{"compound": "Ag2Pt3Se8", "space_group": "C2/m", "method": "r2SCAN", "mean Bader charge on silver atoms [e]": 0.38, "mean Bader charge on platinum atoms [e]": 0.18, "mean Bader charge on selenium atoms [e]": -0.16}
{"compound": "Ir3Cr2V", "space_group": "Cmmm", "method": "r2SCAN", "absorptive part of the interband relative permittivity at 3 eV": 27, "absorptive part of the interband relative permittivity at 5 eV": 9.8}
{"compound": "TaCoIrCu", "space_group": "F-43m", "method": "r2SCAN", "wavelength of the reflectance dip [nm]": 470, "reflectance at the dip [%]": 45}
{"compound": "EuMgF4", "space_group": "Cmcm", "method": "r2SCAN", "minimum Mg–F interatomic distance [angstrom]": 1.91, "minimum Eu–F interatomic distance [angstrom]": 2.49}
{"compound": "Co5Ga3", "space_group": "Cmmm", "method": "r2SCAN", "second-order elastic constant C11 [GPa]": 263, "second-order elastic constant C12 [GPa]": 155, "second-order elastic constant C13 [GPa]": 159, "second-order elastic constant C22 [GPa]": 335, "second-order elastic constant C23 [GPa]": 79.9, "second-order elastic constant C33 [GPa]": 345}
{"compound": "Mo5W4Zr", "space_group": "P4/mmm", "method": "r2SCAN", "shear elastic modulus [GPa]": 121, "Young's modulus [GPa]": 314, "Poisson's coefficient ν": 0.30, "volumetric mass density [g cm⁻³]": 13.3, "modulus of hydrostatic compression [GPa]": 255, "universal elastic anisotropy (AU)": 0.20}
{"compound": "Sr2BiF", "space_group": "Cmce", "method": "r²SCAN+rVV10 shifted to the HSE06 gap", "n (E ∥ a, λ = 589 nm)": 3.71, "nb(589 nm)": 3.41, "real part of the refractive index for E ∥ c at 589 nm": 4.06}
{"compound": "Sn3AuCa4", "space_group": "P4/mmm", "method": "r2SCAN", "plasma frequency [eV]": 5.52, "vF,rms [×10⁵ m/s]": 8.94, "ρ0λ product [×10⁻¹⁶ Ω m²]": 15.7, "lowest plasma frequency ωp [eV]": 2.32, "maximum plasma frequency [eV]": 6.56, "ρλ product along the best axis [×10⁻¹⁶ Ω m²]": 11.3}
{"compound": "NiMnSrAs2", "space_group": "I-4m2", "method": "r2SCAN", "logarithmic volume derivative of the magnetic moment": 0.93, "modulus of hydrostatic compression [GPa]": 58.8}
{"compound": "Zr3PbCs2O8", "space_group": "R3m", "method": "r²SCAN shifted to the HSE06 gap", "no(589 nm)": 2.03, "real part of the refractive index for E ∥ c at 589 nm": 1.90}
{"compound": "C8H8K2O8Zn", "space_group": "C2/c", "method": "r²SCAN+rVV10", "volumetric mass density [g cm⁻³]": 2.11}
{"compound": "C18H16CoN14O2", "space_group": "P-1", "method": "r²SCAN+rVV10", "modulus of the oxygen nuclear quadrupole coupling e²Qq/h [MHz]": 8.56, "highest-frequency O NQR line [MHz]": 2.36}
{"compound": "Nb3Ta4Ti4", "space_group": "C2/m", "method": "r2SCAN", "unsigned on-site spin magnetic moment (Ti, w/ SOC) [μ_B]": 0.39, "unsigned on-site spin magnetic moment (Ta, w/ SOC) [μ_B]": 0.15}
{"compound": "Pt2SrGeSi", "space_group": "P4/nmm", "method": "r2SCAN", "unscreened free-carrier plasma energy ħω_p [eV]": 4.83, "minimum unscreened ħω_p over polarizations [eV]": 2.08, "energy of the lowest plasmon mode [eV]": 15.27, "localized surface plasmon resonance quality factor −ε1/ε2 at 633 nm": 0.60, "solar absorptance αs (opaque) [%]": 36, "visible light transmission (VLT) through a 10 nm film [%]": 39}
{"compound": "Pd5Sb", "space_group": "C2/m", "method": "r2SCAN", "mean Bader charge on palladium atoms [e]": -0.14, "mean Bader charge on antimony atoms [e]": 0.69}
{"compound": "LaIr2P2", "space_group": "P4/nmm", "method": "r2SCAN", "R at λ = 450 nm [%]": 39, "R at λ = 550 nm [%]": 46, "R at λ = 633 nm [%]": 45, "R at λ = 650 nm [%]": 44}
{"compound": "RhZr", "space_group": "Cmcm", "method": "r2SCAN", "Zr-4d N(EF) per eV per Zr atom": 0.83, "Rh-4d N(EF) per eV per Rh atom": 0.29}
{"compound": "HfFeB4", "space_group": "Pbam", "method": "r2SCAN", "5d-projected electron count per Hf site in the occupied bands": 2.9, "mean energy of the filled hafnium 5d states measured from the Fermi level [eV]": -4.69, "3d-projected electron count per Fe site in the occupied bands": 6.8, "mean energy of the filled iron 3d states measured from the Fermi level [eV]": -2.56, "2p-projected electron count per B site in the occupied bands": 2.6, "mean energy of the filled boron 2p states measured from the Fermi level [eV]": -5.70}
{"compound": "Mg8AgSn2", "space_group": "C2/m", "method": "r2SCAN", "Ag-4d N(EF) per eV per Ag atom": 0.031, "Sn-5s N(EF) per eV per Sn atom": 0.035, "Sn-5p N(EF) per eV per Sn atom": 0.28}
{"compound": "C16H8N2", "space_group": "P-1", "method": "r2SCAN", "non-SOC r2SCAN band gap [eV]": 1.51}
{"compound": "TcK2I2Cl4", "space_group": "C2/m", "method": "r²SCAN+rVV10", "effective hole mass 25° away from the [101] direction [mₑ]": 1.6, "b-axis hole effective mass [mₑ]": 5.0, "effective hole mass 8° away from the [10−1] direction [mₑ]": 6.6}
{"compound": "Sn2Ga3FeY3", "space_group": "P-62m", "method": "r2SCAN", "second-order elastic constant C11 [GPa]": 108, "second-order elastic constant C12 [GPa]": 51.9, "second-order elastic constant C13 [GPa]": 48.7, "second-order elastic constant C33 [GPa]": 151, "second-order elastic constant C44 [GPa]": 64.7}
{"compound": "TiSe3", "space_group": "P21/m", "method": "HSE06", "calculated band-gap energy [eV]": 0.51}
{"compound": "NaCa2TcH6", "space_group": "Fm-3m", "method": "r2SCAN", "n-type DOS effective mass [mₑ]": 2.1, "effective density of states for electrons at T = 300 K [cm^-3]": 7.6e+19, "energy of the next conduction band above the lowest one [eV]": 0.63, "hole effective mass mh* [mₑ]": 4.6, "effective hole mass for density of states calculations [mₑ]": 19, "effective density of states in the valence band at 300 K [cm^-3]": 2.1e+21}